DFT results

We ran DFT-r2SCAN on a single antimony impurity atom in Nb3Si2 (space group P4/mbm) (remark: it replaces Nb) and found that its dissolution energy at saturation is 2.13 eV and its ΔV is 1.9 Å³ per solute atom.
When a single silicon impurity atom in CaMnBi2 (space group P4/nmm) is calculated with r2SCAN+rVV10 (remark: it replaces Bi), the dissolution energy at saturation is 1.37 eV and the ΔV is -12.4 Å³ per solute atom.
When a single zinc impurity atom in θ-tantalum mononitride (space group P-6m2) is calculated with DFT-r2SCAN (remark: it replaces Ta), the dissolution energy at saturation is 2.74 eV and the ΔV is -0.6 Å³ per solute atom.
We ran DFT-r2SCAN on a single copper impurity atom in δ-niobium mononitride (remark: it replaces Nb) and found that its dissolution energy at saturation is 1.50 eV and its ΔV is -2.1 Å³ per solute atom.
When a dilute substitutional O impurity at the C site (OC) in Mo3Al2C (space group P4132) is calculated with DFT-r2SCAN, the dissolution energy at saturation is 3.55 eV and the ΔV is -0.1 Å³ per solute atom.
When a single strontium impurity atom in hexagonal Sb2Te is calculated with r2SCAN+rVV10 (remark: it replaces Sb), the dissolution energy at saturation is 0.52 eV and the ΔV is 8.1 Å³ per solute atom.
When a single gallium impurity atom in C49 titanium disilicide is calculated with DFT-r2SCAN (remark: it replaces Si), the dissolution energy at saturation is -0.08 eV and the ΔV is 2.0 Å³ per solute atom.
When a single copper impurity atom in rock-salt yttrium arsenide (space group Fm-3m) is calculated with DFT-r2SCAN (remark: it replaces As), the dissolution energy at saturation is 0.74 eV and the ΔV is -2.3 Å³ per solute atom.
When a single sulfur impurity atom in ε-Cu3Sn (space group Pmmn) is calculated with DFT-r2SCAN (remark: it replaces Sn), the dissolution energy at saturation is 1.64 eV and the ΔV is -3.0 Å³ per solute atom.
We ran DFT-r2SCAN on a single iridium impurity atom in LaNiSn (space group Pnma) (remark: it replaces Ni) and found that its dissolution energy at saturation is 0.23 eV and its ΔV is 2.7 Å³ per solute atom.
When a single copper impurity atom in HfRh (space group Pm-3m) is calculated with DFT-r2SCAN (remark: it replaces Rh), the dissolution energy at saturation is 0.05 eV and the ΔV is -0.7 Å³ per solute atom.
When a single manganese impurity atom in epsilon-Fe5Al8 is calculated with DFT-r2SCAN (remark: it replaces Fe), the dissolution energy at saturation is -0.11 eV, the ΔV is 2.1 Å³ per solute atom and the magnetic moment m of the solute is 3.0 μB.
When a single copper impurity atom in praseodymium arsenide (space group Fm-3m) is calculated with r2SCAN+rVV10 (remark: it replaces As), the dissolution energy at saturation is 0.45 eV and the ΔV is -1.7 Å³ per solute atom.
When a dilute substitutional B impurity at the Si site (BSi) in alpha-iron disilicide is calculated with DFT-r2SCAN, the dissolution energy at saturation is 1.06 eV and the ΔV is -6.6 Å³ per solute atom.
When a single silicon impurity atom in ScPtZn (space group Cmcm) is calculated with DFT-r2SCAN (remark: it replaces Zn), the dissolution energy at saturation is 0.68 eV and the ΔV is -1.8 Å³ per solute atom.
We ran DFT-r2SCAN on a single phosphorus impurity atom in LaAsS (space group Pnma) (remark: it replaces As) and found that its dissolution energy at saturation is 0.19 eV and its ΔV is -2.2 Å³ per solute atom.
When a single cobalt impurity atom in orthorhombic dimolybdenum carbide is calculated with DFT-r2SCAN (remark: it replaces Mo), the dissolution energy at saturation is 1.19 eV, the ΔV is -3.4 Å³ per solute atom and the magnetic moment m of the solute is 1.5 μB.
We ran DFT-r2SCAN on a single lanthanum impurity atom in Ta3AlC2 (space group P63/mmc) (remark: it replaces Ta) and found that its dissolution energy at saturation is 3.87 eV and its ΔV is 14.4 Å³ per solute atom.
When a single manganese impurity atom in Ir2Si (space group Pnma) is calculated with DFT-r2SCAN (remark: it replaces Si), the dissolution energy at saturation is 0.49 eV, the ΔV is 1.0 Å³ per solute atom and the magnetic moment m of the solute is 3.4 μB.
When a single yttrium impurity atom in CoRu (space group Pmma) is calculated with DFT-r2SCAN (remark: it replaces Ru), the dissolution energy at saturation is 1.68 eV and the ΔV is 10.7 Å³ per solute atom.
We ran DFT-r2SCAN on a single tantalum impurity atom in L10 iron palladium (space group P4/mmm) (remark: it replaces Fe) and found that its dissolution energy at saturation is 0.87 eV, its ΔV is 4.9 Å³ per solute atom and its magnetic moment m of the solute is -0.4 μB.
When a single tellurium impurity atom in TaRhGe (space group Pnma) is calculated with DFT-r2SCAN (remark: it replaces Ge), the dissolution energy at saturation is 1.73 eV and the ΔV is 7.6 Å³ per solute atom.
When a single phosphorus impurity atom in gamma-Cu9Ga4 is calculated with DFT-r2SCAN (remark: it replaces Cu), the dissolution energy at saturation is 1.06 eV and the ΔV is 2.3 Å³ per solute atom.
We ran DFT-r2SCAN on a single hafnium impurity atom in Sr2AuN (space group Cmcm) (remark: it replaces Sr) and found that its dissolution energy at saturation is 0.07 eV and its ΔV is -12.0 Å³ per solute atom.
When a single silicon impurity atom in Mn3B4 (space group Immm) is calculated with DFT-r2SCAN (remark: it replaces Mn), the dissolution energy at saturation is 1.75 eV and the ΔV is -0.7 Å³ per solute atom.
We ran DFT-r2SCAN on a single iridium impurity atom in full-Heusler Co2MnSi (remark: it replaces Co) and found that its dissolution energy at saturation is 0.16 eV, its ΔV is 6.3 Å³ per solute atom and its magnetic moment m of the solute is 0.1 μB.
We ran DFT-r2SCAN on a single vanadium impurity atom in L10-ordered MnIr (remark: it replaces Mn) and found that its dissolution energy at saturation is 0.07 eV, its ΔV is 0.8 Å³ per solute atom and its magnetic moment m of the solute is 1.0 μB.
We ran DFT-r2SCAN on a single zinc impurity atom in Nb2B3 (space group Cmcm) (remark: it replaces Nb) and found that its dissolution energy at saturation is 1.56 eV and its ΔV is -1.9 Å³ per solute atom.
We ran DFT-r2SCAN on a dilute Bi solute in CrB-type VB (space group Cmcm) (remark: it replaces V) and found that its dissolution energy at saturation is 7.78 eV and its ΔV is 11.1 Å³ per solute atom.
When a dilute substitutional B impurity at the Ge site (BGe) in hafnium digermanide (space group Cmcm) is calculated with DFT-r2SCAN, the dissolution energy at saturation is 1.50 eV and the ΔV is -12.0 Å³ per solute atom.
We ran DFT-r2SCAN on a dilute substitutional B impurity at the Si site (BSi) in Ir3Si (space group I4/mcm) and found that its dissolution energy at saturation is 1.20 eV and its ΔV is -4.0 Å³ per solute atom.
When a dilute substitutional B impurity at the Si site (BSi) in Co3NiSi8 (space group Pm-3m) is calculated with DFT-r2SCAN, the dissolution energy at saturation is 1.71 eV, the ΔV is -4.7 Å³ per solute atom and the maximum binding energy between the solute and a neighbouring vacancy is 0.39 eV.